Simulation summary

ωB97M-V//ωB97X-D3(BJ) gives the gas-phase reaction Mo(CO)5 + SiH(OSiH3)3 → MoH(Si(OSiH3)3)(CO)5 (second reactant: a molecular model of a hydride; surface modeled: silica) a κ_Eck at 100 °C for the highest-lying TS of 1, a κ_Eck at 200 °C for the highest-lying TS of 1, a κ_Eck at 300 °C for the highest-lying TS of 1 and a κ_Eck at 400 °C for the highest-lying TS of 1. r²SCAN on HSE06 geometries gives the F–La complex (F(O)–La(Hf)) in hafnon (HfSiO₄) (charge -1, spin 1/2, about Cs symmetry, nucleus: O with 1 Si at 1.64 Å and 2 Hf at 2.12 to 2.17 Å, 2.88 Å from the atom with the most spin) (remark: this charge is never the stable one) an e²qQ/h for ¹⁷O of -2.54 MHz and a Voronoi spin population of the atom of 0.067 electrons. r2SCAN meta-GGA gives chlorine at an asymmetric Σ75 (3 4̄ 0)/(2 1̄1 10) grain boundary with a misorientation of 52.2° in CsCl-type RuAl (lowest arrangement found, 3.0 solute atoms per nm²) (remark: not checked against measurements; the solute changed the boundary's structure; counted from an added atom in the bulk, though it's lower there on a host's site; a lower structure may exist) a segregation energy from an interstitial site in bulk RuAl (negative if bound) (mean per solute atom) of -4.64 eV. r2SCAN meta-GGA gives tetragonal (P42/nmc) HfO₂ co-doped with Al on 3.12% and Y on 3.12% of the cation sites, with compensating vacancies on 1.56% of the O sites (stress-free, one quasi-random Hf30AlYO63 cell) (remark: the same calculation in r2SCAN+rVV10 missed its lab check; the tetragonal cell is distorted, and is tetragonal only on average) an energy relative to the polar o-phase (Pca2_1) of 26.4 meV per formula unit. rev-vdW-DF2 gives an ordered monolayer of the carboxylic acid C9H18O2 (R-COOH → RCOO* + H*, R = octyl, H* on a surface anion) on bare monoclinic ZrO2(001) (3.73 molecules per nm², 1 per cell) (remark: this kind of calculation missed its lab check; includes a rearrangement of the surface) a monolayer thickness d between the uppermost atoms of the uncoated substrate and of the molecules, neglecting H of 8.3 Å. binary-encounter-Bethe (BEB) theory on Hartree-Fock orbitals with an ωB97M-V threshold predicts that gaseous MoO2(NEtMe) (name: (ethylmethylamido)dioxomolybdenum) (remark: not checked against measurements) has a total ionisation cross section σ_ion for 12 eV electrons of 0.469 Å². HSE06 ΔSCF on r²SCAN+rVV10 geometries gives a C atom (in a molecule with no bond to the surface; bonded to 3 H and C; one of 3 alike) of intact adsorbed (2,4-dimethylpentadienyl)(ethylcyclopentadienyl)ruthenium on hydroxylated α-Al₂O₃(0001) slab carrying 15.3 bridging OH groups per square nanometer of surface (coverage 0.73 per nm²) (remark: not checked against measurements) a core-level C 1s binding-energy shift (relative to C bonded to 3 H and C in gaseous Ru(EtCp)(dmpd), C-C 1.50 Å) of -0.66 eV. rev-vdW-DF2//r²SCAN+rVV10 gives the reaction SnH3* + H* → SnH2* + H2(g) (elimination from an adsorbed fragment; the group's H leaves with the other site's H) at two bonded surface atoms (Ge-SnH3 and Ge-H) on otherwise H-covered Ge(110) (1.36 nm² cell) (remark: not checked against measurements) an activation energy of 1.17 eV and a reverse reaction barrier relative to the adsorbed product state of 0.43 eV.